C14H8Se2 (space group P2_1/c, no. 14) was studied in r²SCAN+D3(BJ), where its ΔE_f equals 0.04 eV per atom.
Ga6Mn (space group Cmcm, no. 63) was studied in mBEEF, where its density of states N(E) averaged over approximately E_F ± 0.4 eV equals 0.316 states/eV per atom.
Within DFT (PBEsol), Co3Rh2 (space group I4/mmm, no. 139) (at 2 GPa) is found to have a lattice constant a of 2.591 angstrom, a unit-cell parameter c of 17.34 angstrom, a crystallographic density D_x of 10.92 g/cm^3, a mean NN distance of 2.476 angstrom, a shortest Rh nearest-neighbour distance of 2.561 angstrom and a distance from rhodium to the furthest atom in its first coordination sphere of 2.661 angstrom.
IrMn3 (space group I4/mmm, no. 139) (under biaxial strain of +1.2% in the (001) plane) was studied in DFT (PBEsol), where its strain perpendicular to the (001) plane equals -1.158 %.
Ga2Al5P4As3 (space group R3m) (+1.5% biaxial strain in the (10-10) plane) was studied in DFT (PBEsol), where its volume per atom equals 21.8 A^3/atom.
Within PET-OMAD-S+D3(BJ) (machine-learned potential), BiKSTe (space group Cm, no. 8) is found to have an isotropic aggregate V_S of 1.564 km/s and a Debye temperature from elastic constants of 167.5 K.
CCrHfN (space group I-4m2, no. 119) was studied in HSE12s, where its computed band gap equals 0.00 eV.
AuLuOS (space group Cmme, no. 67) was studied in r2SCAN meta-GGA, where its ΔE_f equals -2.09 eV per atom.